Simulation summary

According to r²SCAN, FePt15Sc16O56 (space group C2/m) (remark: the magnetic order is undecided) has a largest atomic moment of 3.23 μB and a magnetisation of 0.05 T.
According to r2SCAN+rVV10, Pb27Ti2MoO33 (space group P1) has a volume of 18.1 Å³/atom.
According to r2SCAN+rVV10, CdGaSbTe (space group R3m) has a magnetic moment of 0.00 μB/atom.
According to r²SCAN, YNi6Si4 (space group P-6m2) has a volume of 12.4 Å³/atom.
At the HSEsol level, Ag16In8Al8OSe31 (space group P1) shows a magnetic moment of 0.00 μB/atom.
At the r2SCAN+U level, ZnV3O7 (space group Pnma) shows an energy of a vacancy of O in a face of 3.21 eV.
At the r²SCAN level, Mn2Fe3Al4 (space group I4/mmm) shows a largest atomic moment of 2.92 μB, a magnetisation of 0.00 T, a size of the spin polarisation at Fermi level of 0.00 % and a lead of parallel spins over the best other order of -92 meV per magnetic atom.
At the r2SCAN+D4 level, TaTeS (space group P-3m1) shows a magnetic moment of 0.00 μB/atom.
According to r²SCAN, the (101) facet of Ga2AlP3 (space group I-4m2) (remark: may be polar) has a surface energy of 1.28 J/m2.
According to r2SCAN, against HSE06's band edges, a Mn substitutional on Ga (Mn_Ga) in Ga4As3P (space group P-43m) has a defect's acceptor level, above the valence-band top of 0.18 eV and a defect's deepest level, from the nearer band edge of 0.18 eV.
According to r²SCAN, the (40-1) surface of Nd2Ta2O7Cl2 (space group C2/m) has a surface energy of 0.84 J/m2.
At the r²SCAN level, a neutral Pd vacancy in Ca2PdIn3 (space group Cm) shows a change of the net moment by a vacancy of 0.00 μB.